First-principles data

crystal	system	theory	remark	activation energy (E<sub>a</sub>) relative to the adsorbed reactant state [eV]
reaction O2* → 2 O* on Ru(0001) precovered with 1.3 dmbd per nm²	1.59 nm² cell, dmbd: 2,3-dimethylbutadiene	optB88-vdW//rev-vdW-DF2	the same calculation in rev-vdW-DF2 missed its lab check on clean surfaces' barriers; an adsorbed state may be short-lived	0.01
scission of surface-bound CHCHCC into surface-bound C<sub>2</sub>H<sub>2</sub> and C2 on Mo(111)	-	optB88-vdW//rev-vdW-DF2	the same calculation in rev-vdW-DF2 missed its lab check	0.57